An oxygen substitutional on carbon (site 3 of 3) in monoclinic Nb$_{6}$C$_{5}$ (20% O-doped) was studied in GGA-PBEsol, where its density of states within about 0.4 eV of the Fermi level equals 0.450 states/eV per atom.
A silver substitutional on ruthenium (site 2 of 3) in Ru-Ir compound Ru$_{5}$Ir (P$\bar{6}$m2, No. 187) (5% Ag-doped) was studied in GGA-PBEsol, where its density of states within about 0.4 eV of the Fermi level equals 0.912 states/eV per atom.
zirconium titanium tantalum nitride (ZrTiTaN$_{3}$) (P3m1, No. 156) was studied in vdW-DF-C09, where its density of states within about 0.4 eV of the Fermi level equals 0.376 states/eV per atom.
Within r²SCAN, Pb substituting for Ge (next to 2 Ge, 2 Ni and 4 Pd) in PdNiGeSi (Pm) (1 in 8) is found to have a density of states within about 0.4 eV of the Fermi level of 0.291 states/eV per atom.
A gallium substitutional on silicon (site 1 of 4) in titanium iridium silicide (Ti$_{3}$IrSi$_{4}$) (Pm, No. 6) (25% Ga-doped) was studied in GGA-PBEsol (remark: doubtful: the average over energy may be far from the value at the Fermi level itself, and can even change the other way), where its density of states within about 0.4 eV of the Fermi level equals 0.527 states/eV per atom.
A neutral Te vacancy (next to 1 Au and 3 Ga) in AuGaTe2 (P3m1) (36-atom cell) was studied in GGA-PBE, where its density of states within about 0.4 eV of the Fermi level equals 0.296 states/eV per atom.
CuPt-ordered In$_{0.5}$Ga$_{0.5}$Sb was studied in r²SCAN, where its density of states within about 0.4 eV of the Fermi level equals 0.021 states/eV per atom.
Within r²SCAN, a neutral W vacancy (8-fold site) in NbW3 (Cmmm) (36-atom cell) is found to have a density of states within about 0.4 eV of the Fermi level of 0.552 states/eV per atom.